Computed values

Q: What does PBEsol give for Ga1 In2 N7 Sc4 (I4mm) (+2.4% uniaxial strain along [001], other dimensions held)?
A: The ΔE vs. the undeformed cell is 5.947 meV/atom and the uniaxial stress (tension positive) is 6.902 GPa.

Q: What does PBEsol give for Cd4 Hg1 Se3 Te2 (Cm) (+1.5% biaxial strain in the (100) plane)?
A: The ΔE vs. the undeformed cell is 2.787 meV/atom and the average in-plane stress (tensile positive) is 1.079 GPa.

Q: What does r2SCAN give for wurtzite InN (+1.5% shear strain between [11-20] and [1-100])?
A: The ΔE vs. the undeformed cell is 0.621 meV/atom and the τ is 0.848 GPa.

Task: estimate the PET-OMat-S (machine-learned potential) result for Cr1 Ru3 (Pm-3m) (+2.4% uniaxial strain along [001]).
Answer: ΔE vs. the undeformed cell 5.019 meV/atom and uniaxial stress (tension positive) 5.286 GPa

Task: estimate the HSE06 result for As1 Co1 Sc2 (Amm2) (-1.2% biaxial strain in the (010) plane).
Answer: ΔE vs. the undeformed cell 3.908 meV/atom and average in-plane stress (tensile positive) -3.035 GPa

Q: What does HSE06 give for Cd5 S2 Te4 Zn1 (Cm) (+3% biaxial strain in the (001) plane) (remark: doubtful: two programs disagree under PBEsol)?
A: The ΔE vs. the undeformed cell is 13.62 meV/atom.

Q: What does PET-OMat-S (machine-learned potential) give for Fe1 Ni2 Pd6 (Fmmm) (+2.4% biaxial strain in the (001) plane)?
A: The ΔE vs. the undeformed cell is 8.226 meV/atom and the average in-plane stress (tensile positive) is 3.753 GPa.

Q: What does PBEsol give for Ga2 S1 Te2 (Imm2) (-1.5% biaxial strain in the (100) plane)?
A: The ΔE vs. the undeformed cell is 3.490 meV/atom and the average in-plane stress (tensile positive) is -1.244 GPa.

Task: estimate the PBEsol result for I6 Pb1 Pd1 (R-3m) (+1.5% biaxial strain in the (0001) plane).
Answer: ΔE vs. the undeformed cell 1.145 meV/atom and average in-plane stress (tensile positive) 0.288 GPa

Task: estimate the r2SCAN+D3(BJ) result for Ge1 I1 La1 Zn1 (R-3m) (+1.2% biaxial strain in the (0001) plane).
Answer: ΔE vs. the undeformed cell 2.504 meV/atom and average in-plane stress (tensile positive) 1.171 GPa

Q: What does SevenNet-l3i5 (machine-learned potential) give for alpha-PbO2-type SnO2 (Pbcn) (+1.2% uniaxial strain along [001])?
A: The ΔE vs. the undeformed cell is 1.127 meV/atom and the uniaxial stress (tension positive) is 2.437 GPa.

Q: What does SevenNet-0 (machine-learned potential) give for Ru2 V3 (P4/mmm) (+2% biaxial strain in the (110) plane, other dimensions held)?
A: The ΔE vs. the undeformed cell is 16.79 meV/atom and the average in-plane stress (tensile positive) is 9.228 GPa.

Q: What does PET-MAD-S 1.6+D3(BJ) (machine-learned potential) give for F1 O1 P1 (P21) (+3.6% uniaxial strain along [001])?
A: The ΔE vs. the undeformed cell is 0.831 meV/atom and the uniaxial stress (tension positive) is 0.465 GPa.

Q: What does MACE-MPA-0 (machine-learned potential) give for CsK2AsO4 (I-42m) (-1% uniaxial strain along [110])?
A: The ΔE vs. the undeformed cell is 0.105 meV/atom and the uniaxial stress (tension positive) is -0.155 GPa.

Task: estimate the PET-OMat-S (machine-learned potential) result for YCo5 (P6/mmm) (+2.25% shear strain between [11-20] and [1-100]).
Answer: ΔE vs. the undeformed cell 1.007 meV/atom and τ 1.030 GPa

Q: What does r2SCAN give for O6 Ra1 Sb2 (P-31m) (-1.5% biaxial strain in the (0001) plane)?
A: The ΔE vs. the undeformed cell is 6.409 meV/atom and the average in-plane stress (tensile positive) is -4.007 GPa.

Task: estimate the MACE-MPA-0 (machine-learned potential) result for Al3 Cu1 Ir3 (R3m) (-2.4% biaxial strain in the (10-10) plane).
Answer: ΔE vs. the undeformed cell 16.84 meV/atom and average in-plane stress (tensile positive) -8.285 GPa

Task: estimate the r2SCAN+D3(BJ) result for Hf3 S5 Te3 Zr1 (P3m1) (+1.6% biaxial strain in the (0001) plane).
Answer: ΔE vs. the undeformed cell 4.480 meV/atom and average in-plane stress (tensile positive) 1.853 GPa

Q: What does r2SCAN+D3(BJ) give for Nb2GeSe2 (R-3m) (-3.6% uniaxial strain along [1-100], other dimensions held)?
A: The ΔE vs. the undeformed cell is 12.32 meV/atom and the uniaxial stress (tension positive) is -5.418 GPa.

Q: What does MEAM (force field) give for Pd1 V5 (P4/mmm) (+1.6% biaxial strain in the (001) plane)?
A: The ΔE vs. the undeformed cell is 5.399 meV/atom and the average in-plane stress (tensile positive) is 3.694 GPa.

Q: What does MACE-MPA-0 (machine-learned potential) give for Al5 Ti1 Zn2 (C2/m) (-1% biaxial strain in the (010) plane) (remark: doubtful)?
A: The ΔE vs. the undeformed cell is 1.373 meV/atom and the average in-plane stress (tensile positive) is -1.470 GPa.

Q: What does MACE-MPA-0+D3(BJ) (machine-learned potential) give for Ga1 Hf2 O6 Rb1 (P4/mmm) (+4.5% biaxial strain in the (110) plane)?
A: The ΔE vs. the undeformed cell is 47.76 meV/atom and the average in-plane stress (tensile positive) is 10.62 GPa.

Q: What does r2SCAN give for Y2Zr2O7 pyrochlore (+3.6% uniaxial strain along [001])?
A: The ΔE vs. the undeformed cell is 13.60 meV/atom and the uniaxial stress (tension positive) is 9.502 GPa.

Q: What does rigid-ion Morse (force field) give for Ruddlesden-Popper Sr2SnO4 (I4/mmm) (-2% uniaxial strain along [110])?
A: The ΔE vs. the undeformed cell is 3.172 meV/atom and the uniaxial stress (tension positive) is -3.420 GPa.